First-principles data

Formula; Case; Functional; Remark; Result
(001) face of silicon (2×1 structure, rest of the surface covered with H); "band of the C-Si stretch of SiH2 bonded to C and Cl (mixed with the Si-C stretch of C bonded to four Si; one mode per cell) at the reacting site after the step SiH2Cl2(g) → SiH2Cl* + Cl* (at the two atoms of one dimer (bare Si and bare C)), A_cell = 2.4 nm²"; DFT-PBEsol; the product may have lower forms; bond length averaged over the stretching bonds 1.889 Å
Zn₂SiO₄ in non-crystalline form; reaction Zn-O + H2 → Zn-H + H-O of one molecule with one Zn-O bond, site: 1.94 Å Zn–O bond (typical), attacked Zn CN 4 (O), leaving O with 1 Si and 2 Zn neighbours at 101° and 134° to the bond, molecule present, not yet reacted; r2SCAN+rVV10; a learned potential made the glass; "q_Bader(attacked Zn) 1.35 e; net atomic charge of the leaving O from Bader analysis -1.47 e; Bader effective charge of the attacking H atom from the molecule 0.03 e; Bader effective charge of the H atom that undergoes transfer -0.03 e"